First-principles data

- Au5Ni (space group P4/mmm), on the lattice of Pt5Ni: DFT-PBEsol (remark: without LO-TO splitting) highest zone-center phonon frequency 276 cm⁻¹
- MoNb4C2N3 (space group P-6m2, no. 187): AM05 volume 11 Å³ per atom
- MoTaB2 (space group Amm2, no. 38): DFT-r2SCAN resistivity at 300 K 15 μΩ cm
- B2 ruthenium monoaluminide, ε = -3.6% along [001], all other strain components zero: TASK density of states within about 0.2 eV of the Fermi level 0.669 states/eV per atom, mean Fermi velocity 6.497 10⁵ m/s, Drude plasma energy (mean over directions) 8.575 eV, Drude plasma energy (in the basal plane) 8.511 eV, Drude plasma energy (along c) 8.702 eV, resistivity times mean free path, ρλ (mean over directions) 5.460 10⁻¹⁶ Ω m²